compound & system & functional & remark & result \\
\hline
InGaZnO$_4$ (amorphous, quench rate = 3 K/ps) & O atom (bonded to 4 In; 3.32 Å from the defect) at interstitial H (charge +1; as a hydroxyl; nearest metals Ga at 2.5 Å, Ga at 2.6 Å, In at 2.6 Å, In at 2.7 Å and In at 2.7 Å) & LAK on r2SCAN geometries & such values missed their lab check; a learned potential made the glass & oxygen-17 quadrupolar coupling C_Q 1.82 MHz \\
amorphous In-Ga-Zn oxide (In:Ga:Zn = 2:1:2) & O atom (neighbours Ga at 1.90 Å (which has 3 O), In at 2.21 Å (5 O), In at 2.35 Å (6 O), In at 2.41 Å (6 O); 2.64 Å from the defect) at interstitial H (charge -1; as H on metal; nearest metals Ga at 1.6 Å, Ga at 2.1 Å, Zn at 2.9 Å, Ga at 3.2 Å and Ga at 3.2 Å) & HSE06 on r2SCAN geometries & such values missed their lab check; a learned potential made the glass; usually not the lowest form at this charge & oxygen-17 quadrupolar coupling C_Q -3.72 MHz; electric field gradient asymmetry parameter 0.17 \\
In-Ga-Zn oxide (amorphous, 5:1:3 metal atomic ratio) & O atom (bonded to 3 In and 1 Zn; 3.71 Å from the defect) at interstitial H (charge -1; as H on metal; nearest metals In at 1.8 Å, Zn at 1.9 Å, In at 2.3 Å, Ga at 2.5 Å and Zn at 3.4 Å) & LAK on r2SCAN geometries & such values missed their lab check; a learned potential made the glass; usually not the lowest form at this charge; the sign means little, as η is near 1 & oxygen-17 quadrupolar coupling C_Q 1.46 MHz \\
In-Ga-Zn oxide (amorphous, 3:1:1 metal atomic ratio) & O atom (bonded to 2 In and 1 Zn; 3.83 Å from the defect) at an O vacancy (charge +2; the missing O was bonded to 4 In; nearest metals In at 2.4 Å, Ga at 2.4 Å, In at 2.6 Å, In at 2.7 Å and In at 2.7 Å) & LAK on r2SCAN geometries & such values missed their lab check; a learned potential made the glass; the structure isn't a minimum in HSE06 & oxygen-17 quadrupolar coupling C_Q 4.61 MHz \\
amorphous In$_2$O$_3$ (a-In$_2$O$_3$) & O atom (bonded to 4 In at 2.10 to 2.61 Å), pristine, quenched model 4 & r²SCAN & such values missed their lab check; a learned potential made the glass & oxygen-17 quadrupolar coupling C_Q -3.52 MHz; electric field gradient asymmetry parameter 0.63 \\
amorphous Ga-Zn oxide (Ga:Zn = 1:2) & O atom (bonded to 1 Ga and 3 Zn; 3.72 Å from the defect) at interstitial H (charge -1; as H on metal; nearest metals Zn at 1.6 Å, Zn at 1.7 Å, Zn at 2.9 Å, Ga at 3.0 Å and Zn at 3.2 Å) & r²SCAN & such values missed their lab check; a learned potential made the glass; usually not the lowest form at this charge & oxygen-17 quadrupolar coupling C_Q -1.69 MHz; electric field gradient asymmetry parameter 0.77 \\
In-Ga-Zn oxide (amorphous, 1:1:4 metal atomic ratio) & O atom (bonded to 1 In and 3 Zn at 1.93 to 2.13 Å), pristine, quenched model 2 & r²SCAN & such values missed their lab check; a learned potential made the glass & oxygen-17 quadrupolar coupling C_Q 2.57 MHz; electric field gradient asymmetry parameter 0.77 \\
In-Ga-Zn oxide (amorphous, 3:1:2 metal atomic ratio) & O atom (of a hydroxyl; neighbours Ga at 1.91 Å (which has 4 O), Zn at 1.92 Å (4 O); H at 0.988 Å; 0.99 Å from the defect) at interstitial H (charge +1; as a hydroxyl; nearest metals Zn at 2.2 Å, Ga at 2.5 Å, Ga at 2.8 Å, Zn at 2.8 Å and In at 3.0 Å) & LAK on r2SCAN geometries & such values missed their lab check; a learned potential made the glass & oxygen-17 quadrupolar coupling C_Q -5.52 MHz; electric field gradient asymmetry parameter 0.27 \\
amorphous oxide of In and Ga in the atomic ratio 2:1 & O atom (bonded to 2 In and 1 Ga; 2.92 Å from the defect) at an O vacancy holding one H (charge +1; as H on metal; the missing O was bonded to 2 In and 1 Ga; nearest metals In at 1.9 Å, In at 2.1 Å, Ga at 2.6 Å, Ga at 3.1 Å and Ga at 3.3 Å) & HSE06 on r2SCAN geometries & such values missed their lab check; a learned potential made the glass & oxygen-17 quadrupolar coupling C_Q 5.65 MHz \\
amorphous oxide of In and Zn in the atomic ratio 1:1 & O atom (bonded to 1 In and 2 Zn; 3.83 Å from the defect) at an O vacancy holding two H (charge +2; as one H on metal and a hydroxyl; the missing O was bonded to 2 In and 1 Zn; nearest metals Zn at 1.9 Å, In at 2.0 Å, In at 2.3 Å, In at 3.2 Å and In at 3.4 Å) & LAK on r2SCAN geometries & such values missed their lab check; a learned potential made the glass & oxygen-17 quadrupolar coupling C_Q 2.98 MHz \\
In-Ga-Zn oxide (amorphous, 1:2:1 metal atomic ratio) & O atom (bonded to 2 In and 1 Zn; 2.87 Å from the defect) at interstitial H (charge -1; as H on metal; nearest metals Zn at 1.7 Å, Ga at 1.9 Å, Zn at 2.6 Å, Ga at 2.9 Å and In at 3.0 Å) & HSE06 on r2SCAN geometries & such values missed their lab check; a learned potential made the glass; usually not the lowest form at this charge; includes a lasting rearrangement of the glass & oxygen-17 quadrupolar coupling C_Q 5.78 MHz \\
In-Ga-Zn oxide (amorphous, 1:3:2 metal atomic ratio) & O atom (bonded to 1 Ga and 2 Zn at 1.79 to 1.94 Å) (the higher in coupling of 2 such), pristine, quenched model 2 & LAK on r2SCAN geometries & such values missed their lab check; a learned potential made the glass & oxygen-17 quadrupolar coupling C_Q 4.12 MHz \\